Relaxed structures from a DFT study of interstitial Co at the 90° Shockley partial in Ge (Fd-3m)

They can include metastable forms and reference structures, such as a clean host or a free molecule. Learned potentials proposed many of the starting structures, and made any amorphous part.

The defect in the dipole's cell (CoGe576, charge -1, net moment 2 μB), relaxed in r2SCAN:
577
Lattice="19.6782 -19.7375 0.0104 21.9969 19.7375 -0.0297 0 0 16.0607" pbc="T T T"
Ge 20.511 -16.863 0.019
Ge 22.789 -16.022 0.017
Ge 15.736 -13.578 0.008
Ge 22.696 -13.564 0.01
Ge 18.052 -12.745 0.012
Ge 24.975 -12.697 0.008
Ge 11.002 -10.29 0.02
Ge 18.021 -10.277 0.01
Ge 24.949 -10.255 0.004
Ge 20.342 -9.456 0.008
Ge 20.373 -6.993 0.009
Ge 27.271 -6.996 -0.005
Ge 15.731 -6.164 0.002
Ge 22.697 -6.169 0.005
Ge 29.579 -6.193 0.018
Ge 8.611 -6.144 0.011
Ge 8.528 -3.668 0
Ge 15.833 -3.694 0.003
Ge 22.801 -3.707 0.006
Ge 29.616 -3.748 0.025
Ge 3.836 -2.882 0.027
Ge 18.205 -2.883 0.003
Ge 25.132 -2.882 -0.003
Ge 18.52 -0.43 0.01
Ge 1.159 0.41 0.048
Ge 20.852 0.414 -0.01
Ge 35.516 2.829 -0.02
Ge 7.675 2.915 -0.004
Ge 21.151 2.868 0.002
Ge 14.358 3.018 0.017
Ge 30.618 3.582 0.036
Ge 23.5 3.697 0
Ge 37.829 3.691 -0.012
Ge 16.661 3.765 0.004
Ge 30.646 6.086 0.017
Ge 16.721 6.201 0.006
Ge 23.61 6.158 0
Ge 32.99 6.947 -0.007
Ge 19.027 7.007 0
Ge 25.953 6.967 0
Ge 25.983 9.438 -0.001
Ge 12.161 9.458 -0.014
Ge 19.048 9.454 0.003
Ge 14.459 10.259 0.022
Ge 21.355 10.273 -0.001
Ge 28.316 10.256 0.009
Ge 21.32 12.727 0
Ge 28.29 12.735 -0.003
Ge 16.722 13.512 -0.016
Ge 23.624 13.557 -0.006
Ge 23.532 16.017 -0.006
Ge 18.898 16.834 -0.017
Ge 3.515 -0.417 0.096
Ge 7.953 0.447 0.073
Ge 14.434 12.693 0.054
Ge 31.928 -2.982 0.153
Ge 13.924 0.641 0.276
Ge 32.482 -0.644 0.705
Ge 11.606 0.648 1.306
Ge 34.799 -0.628 1.709
Ge 11.045 3.001 1.843
Ge 12.198 -6.086 1.944
Ge 12.235 -3.58 1.875
Ge 24.332 0.401 1.941
Ge 8.718 7.066 1.939
Ge 17.044 -16.862 2.02
Ge 19.34 -16.023 2.024
Ge 19.234 -13.565 2.018
Ge 26.126 -13.529 2
Ge 14.504 -12.805 2.015
Ge 21.537 -12.738 2.016
Ge 14.501 -10.307 2.009
Ge 21.503 -10.28 2.012
Ge 28.379 -10.25 1.983
Ge 16.839 -9.47 2.019
Ge 30.692 -9.494 2.003
Ge 9.836 -9.432 2.027
Ge 23.806 -9.443 2.013
Ge 30.687 -7.076 2.009
Ge 16.874 -6.989 2.022
Ge 23.834 -6.992 2.011
Ge 9.842 -6.925 2.014
Ge 19.219 -6.175 2.018
Ge 26.144 -6.173 2.004
Ge 5.038 -3.692 2.039
Ge 19.325 -3.707 2.022
Ge 26.237 -3.719 2.006
Ge 35.227 -3.017 2.007
Ge 21.673 -2.88 2.011
Ge 28.55 -2.916 2.041
Ge 7.358 -2.827 2.046
Ge 14.678 -2.819 1.988
Ge 28.805 -0.454 1.961
Ge 21.961 -0.424 1.992
Ge 17.49 0.422 2.039
Ge 39.365 0.411 1.987
Ge 4.269 2.883 2.018
Ge 17.718 2.88 2.016
Ge 24.655 2.854 1.996
Ge 34.171 3.526 1.989
Ge 27.05 3.639 1.99
Ge 20.039 3.704 2.011
Ge 6.513 3.766 1.983
Ge 13.273 3.897 1.998
Ge 34.156 6.05 1.989
Ge 27.128 6.122 1.998
Ge 20.145 6.162 2.008
Ge 13.3 6.303 2.011
Ge 29.489 6.92 2.039
Ge 15.61 7.036 2.014
Ge 22.467 6.989 2.007
Ge 22.501 9.449 2.009
Ge 29.506 9.425 2.016
Ge 15.612 9.464 2.025
Ge 17.904 10.283 2.01
Ge 24.822 10.274 2.005
Ge 17.864 12.727 2.008
Ge 24.797 12.741 2.005
Ge 20.154 13.554 2.003
Ge 27.117 13.576 2.006
Ge 20.05 16.005 1.993
Ge 22.331 16.842 1.995
Ge 22.02 19.306 2.003
Ge 32.974 -6.28 2.103
Ge 15.177 -0.388 2.085
Ge 4.684 0.433 2.098
Ge 31.706 2.759 2.112
Ge 32.959 -3.856 2.162
Ge 7.094 -0.356 2.202
Ge 31.096 0.348 2.428
Ge 11.744 -0.358 3.609
Ge 35.761 0.351 3.818
Ge 11.132 -2.767 3.911
Ge 38.179 -0.437 3.946
Ge 27.661 0.374 3.939
Ge 9.89 3.854 3.864
Ge 9.875 6.277 3.923
Ge 20.514 -16.857 4.032
Ge 22.792 -16.015 4.033
Ge 15.726 -13.591 4.02
Ge 22.691 -13.564 4.024
Ge 18.047 -12.758 4.024
Ge 24.978 -12.732 4.018
Ge 11.004 -10.304 4.026
Ge 18.021 -10.29 4.022
Ge 24.94 -10.288 4.016
Ge 20.342 -9.466 4.02
Ge 27.232 -9.469 3.999
Ge 13.335 -9.435 4.009
Ge 20.376 -7.004 4.019
Ge 27.235 -7.041 4.01
Ge 13.351 -6.929 3.986
Ge 29.545 -6.309 4.013
Ge 22.696 -6.171 4.017
Ge 8.682 -6.052 4.031
Ge 15.713 -6.135 4.028
Ge 29.571 -3.904 4.027
Ge 36.332 -3.766 4.048
Ge 15.787 -3.653 4.035
Ge 22.8 -3.714 4.013
Ge 8.672 -3.533 4.024
Ge 3.8 -2.891 4.034
Ge 18.181 -2.867 4.03
Ge 25.122 -2.889 4.008
Ge 3.477 -0.426 4.039
Ge 25.346 -0.432 3.986
Ge 1.146 0.417 4.016
Ge 20.866 0.413 4.033
Ge 28.163 2.807 4.036
Ge 35.486 2.822 3.973
Ge 14.295 2.907 3.983
Ge 21.161 2.868 4.014
Ge 7.626 3.014 4.017
Ge 16.606 3.712 4.019
Ge 23.511 3.693 4.003
Ge 37.811 3.678 3.99
Ge 16.699 6.166 4.021
Ge 23.621 6.159 4.007
Ge 32.997 6.923 4.007
Ge 19.008 6.985 4.015
Ge 25.966 6.974 4.002
Ge 12.162 7.072 4.016
Ge 19.035 9.438 4.015
Ge 12.155 9.49 4.022
Ge 26.002 9.454 4.005
Ge 14.469 10.245 4.042
Ge 21.34 10.269 4.014
Ge 28.34 10.293 4.014
Ge 21.304 12.727 4.013
Ge 28.339 12.789 4.007
Ge 16.72 13.528 4.028
Ge 23.608 13.55 4.008
Ge 23.501 16.008 4.004
Ge 18.903 16.846 4.004
Ge 18.495 -0.413 4.087
Ge 14.037 0.444 4.064
Ge 30.609 3.571 4.149
Ge 30.643 6.077 4.079
Ge 14.451 12.666 4.077
Ge 31.799 -3.003 4.183
Ge 8.063 0.627 4.302
Ge 31.226 -0.652 4.724
Ge 10.368 0.64 5.345
Ge 28.908 -0.651 5.754
Ge 34.891 -0.442 5.947
Ge 10.926 2.982 5.873
Ge 17.018 -16.87 6.036
Ge 19.321 -16.037 6.038
Ge 19.223 -13.576 6.036
Ge 26.124 -13.514 6.04
Ge 14.553 -12.75 6.03
Ge 21.527 -12.749 6.034
Ge 14.526 -10.27 6.015
Ge 21.491 -10.292 6.031
Ge 28.386 -10.261 6.002
Ge 16.859 -9.453 6.027
Ge 23.795 -9.464 6.023
Ge 30.686 -9.463 6.038
Ge 9.833 -9.436 6.031
Ge 16.89 -6.983 6.023
Ge 23.815 -7.016 6.026
Ge 30.681 -7.042 6.046
Ge 9.841 -6.934 6.031
Ge 19.231 -6.172 6.025
Ge 26.12 -6.21 6.018
Ge 12.192 -6.094 6.01
Ge 26.178 -3.774 6.021
Ge 5.019 -3.713 6.029
Ge 19.34 -3.71 6.024
Ge 12.222 -3.591 5.986
Ge 28.48 -3.031 6.008
Ge 21.686 -2.879 6.022
Ge 35.17 -2.911 6.036
Ge 7.32 -2.824 6.019
Ge 21.976 -0.426 6.032
Ge 24.307 0.417 6.01
Ge 39.343 0.402 5.965
Ge 4.273 2.895 6.029
Ge 17.704 2.872 6.029
Ge 24.631 2.869 6.02
Ge 13.235 3.744 6
Ge 20.036 3.695 6.02
Ge 27.004 3.679 6.018
Ge 34.314 3.666 6.02
Ge 6.522 3.789 6.043
Ge 27.109 6.149 6.021
Ge 34.227 6.142 6.01
Ge 13.269 6.189 6.008
Ge 20.143 6.157 6.021
Ge 8.733 7.045 5.958
Ge 15.576 6.992 6.031
Ge 22.468 6.978 6.016
Ge 15.595 9.432 6.048
Ge 22.5 9.44 6.016
Ge 29.496 9.449 6.029
Ge 17.895 10.255 6.025
Ge 24.822 10.261 6.015
Ge 17.865 12.7 6.026
Ge 24.791 12.728 6.011
Ge 20.148 13.557 6.019
Ge 27.109 13.558 6.012
Ge 20.053 16.015 6.021
Ge 22.338 16.848 6.015
Ge 22.038 19.315 5.991
Ge 32.98 -6.265 6.089
Ge 32.954 -3.844 6.143
Ge 14.633 -2.817 6.069
Ge 6.811 -0.386 6.125
Ge 4.51 0.429 6.066
Ge 17.318 0.427 6.097
Ge 31.989 2.799 6.137
Ge 29.463 6.96 6.052
Ge 14.893 -0.348 6.204
Ge 32.605 0.385 6.427
Ge 10.233 -0.391 7.622
Ge 27.92 0.337 7.845
Ge 10.853 -2.805 7.917
Ge 36.031 0.399 7.925
Ge 9.891 3.841 7.913
Ge 20.508 -16.863 8.048
Ge 22.787 -16.024 8.045
Ge 15.738 -13.575 8.046
Ge 22.695 -13.566 8.042
Ge 18.054 -12.744 8.046
Ge 24.973 -12.698 8.039
Ge 11.001 -10.283 8.037
Ge 18.021 -10.276 8.041
Ge 24.947 -10.257 8.035
Ge 13.345 -9.458 8.025
Ge 20.343 -9.456 8.039
Ge 27.248 -9.438 8.01
Ge 13.378 -6.97 8.001
Ge 20.373 -6.993 8.039
Ge 27.268 -7 8.026
Ge 15.732 -6.163 8.033
Ge 22.697 -6.169 8.035
Ge 29.574 -6.199 8.048
Ge 8.612 -6.144 8.039
Ge 36.312 -3.77 8.034
Ge 8.529 -3.668 8.029
Ge 15.834 -3.693 8.034
Ge 22.801 -3.707 8.035
Ge 18.206 -2.883 8.033
Ge 25.131 -2.883 8.025
Ge 18.519 -0.429 8.04
Ge 25.502 -0.437 7.955
Ge 38.342 -0.427 8.022
Ge 20.852 0.414 8.02
Ge 28.204 2.804 7.982
Ge 35.524 2.837 8.032
Ge 7.675 2.915 8.026
Ge 21.151 2.867 8.032
Ge 14.359 3.019 8.049
Ge 23.499 3.696 8.03
Ge 37.836 3.695 8.033
Ge 16.661 3.764 8.035
Ge 30.648 6.083 8.041
Ge 16.722 6.201 8.038
Ge 23.61 6.158 8.03
Ge 9.867 6.263 7.967
Ge 12.165 7.038 8.01
Ge 19.027 7.006 8.029
Ge 25.953 6.968 8.032
Ge 32.987 6.957 8.003
Ge 25.983 9.438 8.029
Ge 12.161 9.459 8.019
Ge 19.048 9.454 8.032
Ge 21.354 10.275 8.023
Ge 28.316 10.256 8.04
Ge 21.319 12.731 8.021
Ge 28.29 12.735 8.027
Ge 16.717 13.527 8.026
Ge 23.623 13.559 8.02
Ge 23.53 16.019 8.019
Ge 18.893 16.839 8.029
Ge 29.609 -3.757 8.053
Ge 3.835 -2.881 8.051
Ge 3.509 -0.416 8.109
Ge 1.147 0.41 8.061
Ge 7.954 0.447 8.102
Ge 30.619 3.577 8.073
Ge 14.459 10.261 8.056
Ge 14.433 12.695 8.092
Ge 31.914 -2.986 8.179
Ge 13.924 0.641 8.307
Ge 32.497 -0.653 8.694
Ge 11.606 0.648 9.338
Ge 34.793 -0.572 9.785
Ge 12.234 -3.58 9.906
Ge 11.044 3.001 9.874
Ge 26.126 -13.53 10.03
Ge 21.533 -12.742 10.047
Ge 14.505 -10.3 10.042
Ge 21.5 -10.284 10.043
Ge 28.379 -10.249 10.014
Ge 30.692 -9.492 10.034
Ge 23.802 -9.448 10.044
Ge 30.686 -7.072 10.042
Ge 23.829 -6.997 10.042
Ge 9.842 -6.926 10.042
Ge 19.22 -6.174 10.049
Ge 26.137 -6.181 10.034
Ge 12.198 -6.085 9.974
Ge 26.224 -3.731 10.036
Ge 21.674 -2.879 10.04
Ge 14.678 -2.819 10.019
Ge 28.769 -0.481 9.972
Ge 21.961 -0.424 10.021
Ge 24.332 0.401 9.969
Ge 4.267 2.882 10.046
Ge 17.719 2.879 10.047
Ge 24.657 2.854 10.024
Ge 27.053 3.636 10.018
Ge 34.189 3.605 10.025
Ge 20.041 3.703 10.042
Ge 6.511 3.765 10.012
Ge 13.273 3.898 10.029
Ge 27.13 6.119 10.027
Ge 34.15 6.101 10.002
Ge 20.146 6.161 10.038
Ge 13.3 6.303 10.042
Ge 15.609 7.037 10.046
Ge 22.467 6.99 10.036
Ge 8.717 7.066 9.969
Ge 29.507 9.42 10.045
Ge 22.501 9.452 10.035
Ge 17.906 10.282 10.038
Ge 24.823 10.275 10.033
Ge 17.868 12.726 10.039
Ge 24.797 12.742 10.032
Ge 20.16 13.546 10.028
Ge 27.117 13.577 10.034
Ge 20.065 15.991 10.024
Ge 22.34 16.841 10.022
Ge 22.035 19.303 10.021
Ge 17.055 -16.898 10.054
Ge 19.338 -16.031 10.058
Ge 19.232 -13.572 10.051
Ge 14.508 -12.796 10.05
Ge 16.842 -9.466 10.051
Ge 9.836 -9.435 10.054
Ge 16.876 -6.987 10.053
Ge 32.972 -6.266 10.138
Ge 5.036 -3.691 10.066
Ge 19.326 -3.706 10.052
Ge 35.213 -2.975 10.067
Ge 28.532 -2.935 10.067
Ge 7.357 -2.828 10.075
Ge 15.178 -0.387 10.116
Ge 4.676 0.43 10.12
Ge 17.491 0.421 10.07
Ge 39.385 0.375 10.071
Ge 31.731 2.752 10.145
Ge 29.493 6.914 10.068
Ge 15.613 9.465 10.057
Ge 32.953 -3.84 10.198
Ge 7.09 -0.356 10.227
Ge 31.054 0.327 10.418
Ge 11.742 -0.359 11.64
Co 35.946 0.329 11.81
Ge 33.763 0.856 11.839
Ge 11.131 -2.767 11.941
Ge 9.888 3.854 11.894
Ge 24.977 -12.734 12.048
Ge 24.939 -10.29 12.046
Ge 27.231 -9.47 12.029
Ge 13.333 -9.433 12.04
Ge 20.374 -7.007 12.05
Ge 27.232 -7.044 12.041
Ge 13.35 -6.928 12.017
Ge 29.541 -6.308 12.045
Ge 22.693 -6.174 12.048
Ge 22.797 -3.715 12.044
Ge 25.118 -2.891 12.04
Ge 38.177 -0.484 12.02
Ge 25.341 -0.432 12.016
Ge 1.154 0.407 12.045
Ge 27.655 0.367 11.963
Ge 35.47 2.802 12
Ge 14.294 2.907 12.013
Ge 21.165 2.868 12.045
Ge 7.624 3.014 12.046
Ge 37.819 3.636 12.022
Ge 16.606 3.711 12.049
Ge 23.514 3.693 12.033
Ge 23.623 6.161 12.037
Ge 9.875 6.277 11.953
Ge 32.995 6.933 12.04
Ge 19.009 6.984 12.044
Ge 25.969 6.973 12.032
Ge 12.162 7.073 12.046
Ge 19.037 9.435 12.042
Ge 26.003 9.454 12.035
Ge 21.342 10.266 12.044
Ge 28.341 10.291 12.044
Ge 21.308 12.722 12.041
Ge 28.338 12.788 12.037
Ge 23.611 13.549 12.038
Ge 23.507 16.005 12.033
Ge 18.96 16.838 12.041
Ge 20.516 -16.866 12.064
Ge 22.791 -16.019 12.064
Ge 15.717 -13.618 12.053
Ge 22.69 -13.568 12.055
Ge 18.038 -12.769 12.055
Ge 11.001 -10.299 12.058
Ge 18.017 -10.297 12.052
Ge 20.339 -9.47 12.051
Ge 8.682 -6.056 12.062
Ge 15.713 -6.134 12.058
Ge 29.563 -3.903 12.058
Ge 36.372 -3.755 12.075
Ge 15.788 -3.652 12.066
Ge 8.671 -3.535 12.055
Ge 3.803 -2.891 12.064
Ge 18.182 -2.867 12.061
Ge 3.482 -0.426 12.068
Ge 18.498 -0.413 12.118
Ge 14.036 0.444 12.095
Ge 20.87 0.413 12.065
Ge 28.167 2.801 12.061
Ge 30.647 6.065 12.109
Ge 16.699 6.165 12.051
Ge 12.156 9.492 12.053
Ge 14.468 10.252 12.072
Ge 14.457 12.675 12.106
Ge 16.726 13.538 12.052
Ge 31.786 -2.993 12.218
Ge 30.615 3.554 12.18
Ge 8.055 0.625 12.332
Ge 31.19 -0.644 12.77
Ge 10.363 0.639 13.375
Ge 28.879 -0.658 13.796
Ge 35.003 -0.42 13.879
Ge 10.924 2.981 13.902
Ge 14.527 -10.271 14.043
Ge 28.388 -10.259 14.032
Ge 26.116 -6.215 14.049
Ge 12.191 -6.094 14.041
Ge 12.221 -3.591 14.016
Ge 28.471 -3.037 14.042
Ge 35.185 -2.898 14.046
Ge 24.313 0.417 14.045
Ge 39.405 0.37 13.966
Ge 13.234 3.743 14.03
Ge 27.01 3.676 14.047
Ge 34.312 3.7 14.029
Ge 13.269 6.189 14.037
Ge 8.733 7.046 13.988
Ge 22.469 6.979 14.047
Ge 22.5 9.441 14.048
Ge 24.823 10.26 14.046
Ge 17.871 12.693 14.045
Ge 24.791 12.727 14.043
Ge 27.108 13.558 14.043
Ge 22.351 16.842 14.049
Ge 22.077 19.311 14.041
Ge 17.03 -16.907 14.067
Ge 19.321 -16.043 14.068
Ge 19.222 -13.582 14.065
Ge 26.125 -13.514 14.07
Ge 21.525 -12.752 14.063
Ge 14.55 -12.75 14.057
Ge 21.49 -10.294 14.062
Ge 16.859 -9.453 14.056
Ge 23.793 -9.466 14.054
Ge 30.687 -9.458 14.068
Ge 9.834 -9.442 14.068
Ge 16.89 -6.983 14.053
Ge 23.812 -7.019 14.056
Ge 30.685 -7.037 14.075
Ge 9.841 -6.938 14.066
Ge 32.982 -6.253 14.116
Ge 19.231 -6.172 14.056
Ge 26.171 -3.78 14.053
Ge 5.018 -3.713 14.061
Ge 19.34 -3.71 14.055
Ge 21.687 -2.879 14.054
Ge 7.319 -2.825 14.052
Ge 14.632 -2.817 14.099
Ge 21.98 -0.426 14.066
Ge 4.505 0.427 14.102
Ge 17.319 0.427 14.127
Ge 4.272 2.894 14.061
Ge 17.705 2.872 14.059
Ge 24.635 2.869 14.052
Ge 20.037 3.696 14.05
Ge 6.522 3.789 14.075
Ge 27.112 6.147 14.051
Ge 20.143 6.158 14.051
Ge 34.218 6.161 14.053
Ge 15.575 6.992 14.059
Ge 29.467 6.955 14.081
Ge 15.596 9.432 14.076
Ge 29.497 9.445 14.059
Ge 17.897 10.251 14.052
Ge 20.158 13.541 14.056
Ge 20.074 15.99 14.052
Ge 32.967 -3.827 14.167
Ge 6.808 -0.386 14.16
Ge 14.894 -0.349 14.235
Ge 31.996 2.787 14.172
Ge 32.641 0.372 14.484
Ge 10.231 -0.391 15.652
Ge 10.852 -2.804 15.948
Ge 27.93 0.341 15.89
Ge 36.034 0.391 15.929
Ge 9.891 3.84 15.944
Ge 27.25 -9.435 16.04
Ge 13.377 -6.971 16.031
Ge 36.323 -3.791 16.035
Ge 25.509 -0.436 15.993
Ge 38.35 -0.432 16.004
Ge 28.206 2.808 16.018
Ge 9.867 6.262 15.997
Ge 12.165 7.037 16.04
Ge 13.344 -9.46 16.054
